| formula | symmetry | system | method | result |
|---|---|---|---|---|
| LiAgGa2S4 | I-42m | Ge substituting for Ga, 1 in 8 | r²SCAN | lattice parameter a 5.307 Å; c-axis lattice parameter 11.81 Å; mean dopant–neighbour distance over the 4 closest atoms 2.387 Å; ΔV/V (per-atom volumes) 1.150 % |
| Nb2W2CN3 | #156 | point defect Ti_Nb (site 1 of 4), 25% Ti | r²SCAN | lattice parameter a 2.910 Å; c-axis lattice parameter 22.77 Å; mean dopant–neighbour distance over the 6 closest atoms 2.208 Å; ΔV/V (per-atom volumes) -1.372 % |
| ordered Ta0.5Nb0.5MoS4 | #25 | - | r2SCAN+D3(BJ) | lattice parameter a 3.252 Å; cell parameter along the b axis 12.06 Å; c-axis lattice parameter 5.643 Å |
| Ag2WSe4 | - | sheet | r²SCAN | lattice parameter a 6.029 Å; vertical distance between the top and bottom atoms 2.971 Å |